Relaxed structures from a DFT study of Mg on Ga's site at the threading edge (a-type) dislocation in GaN (P63mc)

They can include metastable forms and reference structures, such as a clean host or a free molecule. Learned potentials proposed many of the starting structures, and made any amorphous part.

The defect in the dipole's cell (Ga339MgN340, charge -1), relaxed in r2SCAN:
680
Lattice="27.1075 0 -0.0001 1.6682 27.6389 -0.0003 0 0 10.3674" pbc="T T T"
Ga 19.483 0.196 -0.001
Ga 22.842 0.236 0
Ga 16.124 0.281 -0.001
Ga 26.24 0.382 0
Ga 12.724 0.474 -0.001
Ga 2.541 0.553 0
Ga 5.945 0.691 0
Ga 9.319 0.662 -0.001
Ga 7.637 3.454 -0.001
Ga 18.024 8.417 -0.001
Ga 14.931 8.545 0
Ga 16.573 11.286 -0.001
Ga 4.512 17.377 -0.001
Ga 7.609 17.427 -0.001
Ga 10.703 17.378 0
Ga 23.845 19.722 0.01
Ga 12.344 20.101 -0.001
Ga 6.027 20.169 -0.001
Ga 9.195 20.174 -0.001
Ga 21.154 22.323 0.028
Ga 19.446 25.13 0.001
Ga 22.849 25.114 0.003
Ga 26.277 25.284 0.001
Ga 2.574 25.457 -0.001
Ga 21.159 19.171 0.157
N 18.022 8.422 1.948
N 21.157 8.379 1.947
N 24.297 8.43 1.946
N 14.927 8.559 1.947
N 27.403 8.575 1.945
N 3.316 8.802 1.936
N 11.909 8.774 1.94
N 6.132 9.198 1.888
N 9.092 9.172 1.893
N 19.622 11.169 1.938
N 22.691 11.171 1.936
N 16.582 11.302 1.94
N 25.737 11.305 1.938
N 1.623 11.54 1.937
N 13.593 11.525 1.94
N 4.558 11.833 1.923
N 10.663 11.815 1.926
N 7.615 11.943 1.92
N 21.153 13.912 1.922
N 18.139 14.028 1.93
N 24.173 14.021 1.924
N 15.17 14.282 1.939
N 27.145 14.285 1.935
N 3.017 14.528 1.934
N 12.197 14.52 1.936
N 6.069 14.662 1.934
N 9.155 14.659 1.934
N 19.669 16.713 1.907
N 22.635 16.697 1.923
N 16.746 17.032 1.935
N 25.561 17.024 1.924
N 1.451 17.248 1.937
N 13.756 17.252 1.94
N 4.51 17.387 1.94
N 7.61 17.434 1.941
N 10.706 17.389 1.941
N 18.414 19.769 1.923
N 23.894 19.767 1.945
N 15.42 19.973 1.937
N 26.888 19.954 1.932
N 2.879 20.09 1.943
N 12.333 20.106 1.944
N 6.03 20.167 1.946
N 9.192 20.173 1.947
N 19.483 0.174 1.966
N 22.841 0.209 1.966
N 16.125 0.258 1.966
N 26.239 0.349 1.964
N 12.726 0.446 1.966
N 2.541 0.521 1.965
N 9.32 0.641 1.971
N 5.945 0.67 1.97
N 17.84 2.918 1.962
N 21.155 2.892 1.961
N 14.499 3.032 1.964
N 24.488 2.951 1.961
N 0.755 3.087 1.963
N 11.099 3.231 1.969
N 4.173 3.274 1.968
N 7.638 3.444 1.982
N 19.528 5.624 1.957
N 22.789 5.632 1.956
N 16.263 5.695 1.959
N 26.071 5.718 1.958
N 12.962 5.846 1.964
N 2.29 5.88 1.962
N 9.56 6.117 1.976
N 5.706 6.153 1.974
N 21.148 19.505 1.952
N 21.139 22.326 1.99
N 17.575 22.533 1.956
N 24.725 22.511 1.958
N 14.194 22.742 1.955
N 28.117 22.7 1.954
N 4.329 22.834 1.955
N 7.615 22.892 1.956
N 10.893 22.862 1.956
N 19.443 25.114 1.972
N 22.849 25.093 1.973
N 16.019 25.309 1.963
N 26.282 25.254 1.964
N 2.576 25.428 1.96
N 12.629 25.504 1.963
N 5.946 25.564 1.962
N 9.285 25.595 1.963
Ga 19.492 2.021 2.592
Ga 16.15 2.104 2.592
Ga 22.83 2.053 2.592
Ga 26.201 2.184 2.593
Ga 12.764 2.29 2.594
Ga 2.498 2.359 2.595
Ga 5.929 2.529 2.598
Ga 9.338 2.501 2.598
Ga 21.159 4.732 2.591
Ga 17.879 4.759 2.592
Ga 24.448 4.79 2.591
Ga 0.664 4.921 2.591
Ga 14.579 4.872 2.592
Ga 4.058 5.112 2.596
Ga 11.206 5.072 2.597
Ga 7.648 5.31 2.635
Ga 16.429 7.534 2.594
Ga 19.577 7.464 2.593
Ga 22.742 7.472 2.592
Ga 25.898 7.556 2.592
Ga 1.899 7.702 2.593
Ga 13.329 7.674 2.595
Ga 4.908 7.914 2.593
Ga 10.316 7.886 2.596
Ga 21.158 10.214 2.591
Ga 18.066 10.259 2.593
Ga 24.251 10.267 2.591
Ga 15.018 10.402 2.593
Ga 27.306 10.417 2.591
Ga 3.192 10.643 2.588
Ga 12.027 10.62 2.589
Ga 6.109 10.987 2.588
Ga 9.11 10.968 2.589
Ga 19.621 12.995 2.587
Ga 22.691 12.998 2.586
Ga 16.588 13.138 2.589
Ga 25.728 13.141 2.586
Ga 1.6 13.386 2.586
Ga 13.611 13.373 2.588
Ga 4.574 13.646 2.59
Ga 10.642 13.631 2.591
Ga 7.611 13.744 2.59
Ga 21.15 15.72 2.579
Ga 24.184 15.843 2.579
Ga 18.128 15.85 2.583
Ga 15.185 16.13 2.587
Ga 27.124 16.132 2.583
Ga 3.014 16.357 2.589
Ga 12.196 16.351 2.59
Ga 6.07 16.482 2.591
Ga 9.148 16.48 2.591
Ga 19.706 18.517 2.582
Ga 22.597 18.508 2.575
Ga 16.853 18.88 2.584
Ga 25.455 18.866 2.584
Ga 1.363 19.084 2.587
Ga 13.841 19.09 2.589
Ga 4.47 19.217 2.589
Ga 10.747 19.22 2.589
Ga 7.611 19.263 2.589
Ga 19.237 21.476 2.572
Ga 23.063 21.466 2.577
Ga 15.817 21.777 2.575
Ga 26.484 21.751 2.576
Ga 2.703 21.912 2.583
Ga 12.51 21.932 2.584
Ga 5.984 21.997 2.586
Ga 9.245 22.004 2.587
Ga 21.143 24.184 2.586
Ga 24.605 24.333 2.587
Ga 17.687 24.362 2.583
Ga 28.022 24.524 2.587
Ga 14.282 24.574 2.586
Ga 4.287 24.666 2.588
Ga 7.619 24.728 2.589
Ga 10.937 24.698 2.588
Ga 22.834 26.948 2.59
Ga 19.461 26.97 2.59
Ga 26.236 27.088 2.591
Ga 16.059 27.151 2.59
Ga 2.537 27.26 2.592
Ga 12.657 27.349 2.591
Ga 5.935 27.406 2.592
Ga 9.294 27.442 2.592
Ga 7.604 8.457 2.72
N 21.16 4.749 4.549
N 17.881 4.775 4.55
N 24.446 4.809 4.548
N 16.435 7.529 4.539
N 19.578 7.464 4.54
N 22.741 7.473 4.539
N 25.891 7.553 4.537
N 1.881 7.691 4.532
N 13.347 7.66 4.535
N 4.872 7.887 4.522
N 10.349 7.859 4.526
N 7.601 8.16 4.512
N 18.058 10.244 4.533
N 21.157 10.202 4.532
N 24.257 10.253 4.531
N 15.009 10.38 4.534
N 27.315 10.396 4.531
N 3.202 10.622 4.528
N 12.016 10.597 4.531
N 6.124 10.944 4.505
N 9.094 10.922 4.508
N 19.609 12.973 4.523
N 22.698 12.976 4.522
N 16.567 13.112 4.528
N 25.749 13.114 4.524
N 13.592 13.348 4.531
N 1.62 13.36 4.529
N 4.591 13.621 4.522
N 10.625 13.605 4.525
N 7.61 13.721 4.52
N 21.143 15.686 4.499
N 18.102 15.816 4.514
N 24.21 15.807 4.504
N 15.17 16.104 4.53
N 27.142 16.105 4.526
N 3.028 16.337 4.53
N 12.183 16.33 4.532
N 6.075 16.468 4.53
N 9.143 16.465 4.531
N 22.628 18.448 4.486
N 19.68 18.454 4.49
N 25.455 18.837 4.517
N 16.857 18.854 4.523
N 1.366 19.069 4.534
N 13.841 19.073 4.536
N 4.473 19.211 4.537
N 10.746 19.212 4.538
N 7.612 19.259 4.538
N 15.814 21.787 4.548
N 26.483 21.766 4.549
N 2.704 21.926 4.547
N 12.511 21.94 4.548
N 5.985 22.009 4.547
N 9.246 22.014 4.547
N 19.492 2.047 4.556
N 16.147 2.131 4.556
N 22.832 2.082 4.554
N 26.203 2.218 4.554
N 12.76 2.322 4.56
N 2.5 2.393 4.558
N 9.334 2.526 4.569
N 5.931 2.554 4.568
N 0.659 4.944 4.55
N 14.583 4.89 4.552
N 4.054 5.138 4.56
N 11.208 5.096 4.562
N 7.644 5.322 4.594
N 19.215 21.513 4.557
N 23.06 21.515 4.554
N 21.143 24.204 4.566
N 17.682 24.402 4.555
N 24.607 24.376 4.555
N 14.278 24.602 4.552
N 28.024 24.558 4.552
N 4.291 24.693 4.552
N 7.621 24.749 4.552
N 10.935 24.719 4.552
N 19.458 26.998 4.56
N 22.835 26.979 4.56
N 26.24 27.127 4.555
N 16.053 27.186 4.557
N 2.542 27.297 4.555
N 5.939 27.436 4.558
N 12.651 27.378 4.559
N 9.293 27.467 4.559
Ga 19.483 0.195 5.183
Ga 22.842 0.236 5.183
Ga 16.124 0.281 5.183
Ga 26.239 0.382 5.184
Ga 12.724 0.474 5.183
Ga 2.541 0.553 5.184
Ga 5.945 0.691 5.183
Ga 9.319 0.662 5.183
Ga 17.841 2.937 5.182
Ga 21.157 2.911 5.182
Ga 24.488 2.976 5.181
Ga 0.753 3.117 5.181
Ga 14.499 3.055 5.181
Ga 4.172 3.307 5.181
Ga 11.098 3.26 5.182
Ga 7.637 3.454 5.183
Ga 19.53 5.634 5.181
Ga 22.788 5.644 5.18
Ga 16.269 5.703 5.179
Ga 26.066 5.731 5.178
Ga 2.282 5.892 5.173
Ga 12.969 5.854 5.175
Ga 9.558 6.14 5.171
Ga 5.707 6.183 5.17
Ga 18.024 8.417 5.183
Ga 21.158 8.377 5.182
Ga 24.296 8.427 5.181
Ga 14.931 8.546 5.183
Ga 27.398 8.564 5.181
Ga 3.306 8.781 5.18
Ga 11.918 8.752 5.182
Ga 6.16 9.143 5.16
Ga 9.058 9.115 5.162
Ga 19.618 11.159 5.182
Ga 22.695 11.163 5.181
Ga 16.573 11.286 5.183
Ga 25.746 11.292 5.181
Ga 1.631 11.52 5.178
Ga 13.583 11.504 5.18
Ga 4.575 11.807 5.176
Ga 10.643 11.787 5.177
Ga 7.614 11.919 5.175
Ga 21.154 13.898 5.181
Ga 18.127 14.006 5.181
Ga 24.187 14.005 5.181
Ga 15.157 14.261 5.179
Ga 27.157 14.266 5.176
Ga 3.03 14.508 5.18
Ga 12.181 14.499 5.181
Ga 6.073 14.648 5.18
Ga 9.147 14.644 5.181
Ga 19.661 16.667 5.181
Ga 22.649 16.65 5.183
Ga 16.743 17.013 5.177
Ga 25.562 17.005 5.177
Ga 1.453 17.231 5.181
Ga 13.752 17.233 5.183
Ga 4.512 17.377 5.183
Ga 7.609 17.427 5.183
Ga 10.703 17.378 5.184
Ga 18.459 19.738 5.19
Ga 23.857 19.734 5.187
Ga 26.858 19.939 5.186
Ga 15.447 19.958 5.182
Ga 2.866 20.087 5.183
Ga 12.345 20.101 5.183
Ga 6.026 20.169 5.183
Ga 9.195 20.174 5.183
Ga 21.156 22.325 5.222
Ga 24.708 22.532 5.195
Ga 17.586 22.553 5.184
Ga 28.104 22.719 5.18
Ga 14.204 22.757 5.179
Ga 4.323 22.851 5.181
Ga 7.615 22.906 5.182
Ga 10.898 22.875 5.181
Ga 19.445 25.13 5.185
Ga 22.849 25.114 5.186
Ga 16.022 25.334 5.183
Ga 26.277 25.283 5.185
Ga 2.573 25.457 5.183
Ga 12.631 25.525 5.182
Ga 5.946 25.587 5.182
Ga 9.285 25.614 5.182
Ga 21.163 19.202 5.335
N 22.843 0.214 7.149
N 16.124 0.26 7.15
N 26.242 0.352 7.147
N 2.541 0.521 7.148
N 17.839 2.919 7.146
N 21.155 2.893 7.145
N 14.499 3.032 7.148
N 24.489 2.953 7.145
N 0.756 3.088 7.146
N 19.527 5.624 7.14
N 22.789 5.632 7.14
N 16.262 5.695 7.143
N 26.072 5.718 7.142
N 12.962 5.846 7.148
N 2.291 5.88 7.146
N 18.021 8.421 7.131
N 21.157 8.377 7.131
N 24.297 8.429 7.13
N 14.926 8.559 7.131
N 27.404 8.574 7.129
N 3.317 8.802 7.12
N 11.909 8.774 7.124
N 6.132 9.198 7.072
N 9.092 9.172 7.076
N 19.619 11.164 7.121
N 22.691 11.167 7.12
N 16.581 11.303 7.124
N 25.74 11.302 7.121
N 1.624 11.539 7.121
N 13.592 11.525 7.124
N 4.559 11.833 7.107
N 10.662 11.815 7.109
N 7.615 11.943 7.104
N 21.144 13.897 7.108
N 18.138 14.03 7.114
N 24.18 14.01 7.112
N 15.168 14.28 7.122
N 27.146 14.285 7.119
N 3.018 14.527 7.118
N 12.196 14.52 7.12
N 6.069 14.661 7.117
N 9.154 14.659 7.118
N 22.623 16.645 7.066
N 19.674 16.719 7.099
N 16.741 17.026 7.117
N 25.557 17.027 7.116
N 1.451 17.246 7.121
N 13.754 17.251 7.124
N 4.51 17.387 7.124
N 7.61 17.434 7.125
N 10.706 17.389 7.125
N 21.115 19.638 7.09
N 18.393 19.754 7.114
N 23.936 19.825 7.069
N 15.416 19.97 7.122
N 26.897 19.953 7.122
N 2.882 20.089 7.127
N 12.331 20.106 7.128
N 6.031 20.167 7.13
N 9.192 20.173 7.13
N 17.586 22.524 7.145
N 14.197 22.74 7.14
N 28.117 22.702 7.138
N 4.329 22.834 7.139
N 7.615 22.892 7.139
N 10.894 22.862 7.14
N 16.022 25.307 7.148
N 26.285 25.263 7.148
N 2.577 25.429 7.144
N 12.63 25.503 7.146
N 5.946 25.564 7.146
N 9.285 25.594 7.147
N 19.483 0.178 7.15
N 12.726 0.445 7.15
N 9.32 0.641 7.154
N 5.945 0.67 7.154
N 11.099 3.231 7.153
N 4.173 3.274 7.152
N 7.638 3.444 7.166
N 9.56 6.117 7.159
N 5.706 6.153 7.157
N 21.152 22.361 7.176
N 24.729 22.535 7.151
N 19.444 25.12 7.155
N 22.852 25.107 7.155
Ga 19.746 18.54 7.739
Ga 19.302 21.439 7.732
Ga 23.053 21.431 7.744
Ga 19.492 2.024 7.775
Ga 16.149 2.106 7.775
Ga 22.831 2.056 7.775
Ga 26.202 2.186 7.776
Ga 12.764 2.29 7.778
Ga 2.498 2.36 7.779
Ga 5.93 2.529 7.781
Ga 9.339 2.501 7.782
Ga 21.159 4.733 7.775
Ga 17.879 4.76 7.775
Ga 24.448 4.791 7.775
Ga 0.664 4.922 7.775
Ga 14.578 4.872 7.776
Ga 4.059 5.112 7.779
Ga 11.206 5.071 7.781
Ga 7.648 5.31 7.819
Ga 16.428 7.533 7.778
Ga 19.576 7.464 7.776
Ga 22.743 7.472 7.775
Ga 25.899 7.556 7.776
Ga 1.9 7.702 7.777
Ga 13.329 7.674 7.779
Ga 4.908 7.914 7.777
Ga 10.316 7.886 7.779
Ga 21.157 10.213 7.774
Ga 18.064 10.257 7.776
Ga 24.252 10.267 7.774
Ga 15.018 10.402 7.776
Ga 27.307 10.415 7.774
Ga 3.192 10.643 7.771
Ga 12.026 10.619 7.773
Ga 6.11 10.987 7.771
Ga 9.11 10.968 7.773
Ga 19.615 12.989 7.772
Ga 22.691 12.996 7.766
Ga 16.587 13.139 7.772
Ga 25.732 13.138 7.771
Ga 1.6 13.387 7.769
Ga 13.609 13.372 7.772
Ga 4.575 13.645 7.773
Ga 10.641 13.631 7.774
Ga 7.611 13.743 7.774
Ga 21.161 15.715 7.756
Ga 24.162 15.847 7.754
Ga 18.131 15.856 7.766
Ga 15.183 16.127 7.77
Ga 27.119 16.135 7.766
Ga 3.013 16.356 7.772
Ga 12.195 16.351 7.774
Ga 6.069 16.482 7.774
Ga 9.148 16.48 7.775
Mg 22.596 18.522 7.755
Ga 16.847 18.871 7.771
Ga 25.429 18.886 7.756
Ga 1.365 19.082 7.771
Ga 13.839 19.09 7.772
Ga 4.471 19.217 7.772
Ga 10.746 19.22 7.773
Ga 7.611 19.263 7.773
Ga 15.827 21.773 7.756
Ga 26.476 21.752 7.753
Ga 2.702 21.912 7.766
Ga 12.512 21.931 7.767
Ga 5.984 21.997 7.77
Ga 9.245 22.004 7.77
Ga 21.149 24.201 7.772
Ga 24.606 24.346 7.772
Ga 17.694 24.354 7.765
Ga 28.021 24.525 7.77
Ga 14.285 24.572 7.769
Ga 4.287 24.666 7.772
Ga 7.62 24.728 7.773
Ga 10.938 24.698 7.772
Ga 19.459 26.973 7.773
Ga 22.835 26.956 7.774
Ga 16.06 27.149 7.773
Ga 26.239 27.094 7.775
Ga 2.538 27.261 7.775
Ga 12.657 27.348 7.775
Ga 5.936 27.406 7.775
Ga 9.294 27.442 7.775
Ga 7.604 8.457 7.903
N 19.492 2.047 9.74
N 16.147 2.131 9.74
N 22.832 2.082 9.738
N 26.203 2.218 9.738
N 12.76 2.321 9.743
N 2.5 2.393 9.742
N 21.159 4.749 9.733
N 17.881 4.775 9.734
N 24.446 4.809 9.732
N 0.659 4.944 9.734
N 14.583 4.89 9.736
N 4.054 5.138 9.743
N 11.208 5.096 9.745
N 16.435 7.529 9.723
N 19.578 7.464 9.723
N 22.741 7.473 9.723
N 25.891 7.553 9.72
N 1.881 7.691 9.716
N 13.347 7.66 9.719
N 4.872 7.887 9.706
N 10.349 7.858 9.71
N 7.601 8.16 9.696
N 18.058 10.244 9.717
N 21.157 10.202 9.716
N 24.258 10.253 9.715
N 15.008 10.38 9.717
N 27.315 10.395 9.715
N 3.202 10.622 9.711
N 12.016 10.597 9.715
N 6.124 10.944 9.689
N 9.094 10.922 9.692
N 19.608 12.972 9.708
N 22.698 12.974 9.704
N 16.567 13.112 9.711
N 25.75 13.114 9.709
N 13.592 13.347 9.715
N 1.619 13.361 9.713
N 4.591 13.621 9.706
N 10.625 13.605 9.708
N 7.61 13.721 9.704
N 21.151 15.688 9.692
N 18.101 15.816 9.697
N 24.204 15.808 9.692
N 15.17 16.104 9.714
N 27.141 16.106 9.709
N 3.028 16.337 9.714
N 12.183 16.33 9.716
N 6.075 16.468 9.714
N 9.143 16.465 9.715
N 22.632 18.447 9.737
N 19.68 18.459 9.66
N 25.45 18.849 9.703
N 16.855 18.852 9.712
N 1.368 19.069 9.719
N 13.84 19.073 9.72
N 4.474 19.211 9.721
N 10.746 19.212 9.722
N 7.613 19.259 9.722
N 19.233 21.507 9.733
N 23.067 21.503 9.743
N 15.818 21.786 9.731
N 26.485 21.769 9.73
N 2.704 21.926 9.731
N 12.512 21.94 9.731
N 5.986 22.009 9.73
N 9.246 22.014 9.731
N 17.685 24.4 9.738
N 24.607 24.38 9.743
N 14.279 24.602 9.736
N 28.025 24.56 9.735
N 4.291 24.693 9.735
N 7.621 24.749 9.736
N 10.936 24.719 9.736
N 19.458 26.998 9.744
N 22.835 26.979 9.745
N 26.24 27.128 9.74
N 16.053 27.185 9.741
N 2.542 27.298 9.739
N 5.939 27.436 9.742
N 12.652 27.378 9.742
N 9.293 27.467 9.742
N 9.335 2.526 9.752
N 5.931 2.554 9.752
N 7.644 5.322 9.778
N 21.145 24.205 9.755
Ga 6.16 9.143 10.343
Ga 9.058 9.115 10.346
Ga 25.561 17.009 10.349
Ga 17.841 2.937 10.366
Ga 21.157 2.911 10.366
Ga 24.488 2.976 10.365
Ga 0.753 3.117 10.365
Ga 14.499 3.055 10.365
Ga 4.172 3.307 10.365
Ga 11.098 3.26 10.365
Ga 19.53 5.634 10.364
Ga 22.788 5.644 10.364
Ga 16.269 5.703 10.363
Ga 26.066 5.731 10.361
Ga 2.282 5.892 10.357
Ga 12.969 5.854 10.359
Ga 9.558 6.14 10.355
Ga 5.707 6.183 10.354
Ga 21.158 8.377 10.365
Ga 24.296 8.427 10.365
Ga 27.398 8.564 10.365
Ga 3.306 8.782 10.364
Ga 11.918 8.752 10.366
Ga 19.619 11.159 10.366
Ga 22.695 11.162 10.364
Ga 25.746 11.291 10.364
Ga 1.631 11.521 10.362
Ga 13.583 11.504 10.364
Ga 4.575 11.807 10.359
Ga 10.643 11.787 10.361
Ga 7.614 11.919 10.359
Ga 21.155 13.897 10.359
Ga 18.126 14.006 10.364
Ga 24.186 14.005 10.357
Ga 15.157 14.261 10.363
Ga 27.157 14.267 10.359
Ga 3.031 14.508 10.363
Ga 12.181 14.499 10.365
Ga 6.073 14.648 10.364
Ga 9.147 14.644 10.365
Ga 19.66 16.669 10.352
Ga 22.652 16.668 10.364
Ga 16.743 17.012 10.362
Ga 1.453 17.231 10.364
Ga 13.752 17.233 10.366
Ga 18.46 19.742 10.358
Ga 26.861 19.943 10.359
Ga 15.445 19.959 10.365
Ga 2.868 20.088 10.366
Ga 24.708 22.53 10.359
Ga 17.594 22.55 10.355
Ga 28.104 22.72 10.361
Ga 14.206 22.757 10.361
Ga 4.324 22.851 10.364
Ga 7.615 22.906 10.365
Ga 10.899 22.875 10.364
Ga 16.023 25.333 10.365
Ga 12.631 25.525 10.365
Ga 5.946 25.587 10.366
Ga 9.286 25.614 10.366
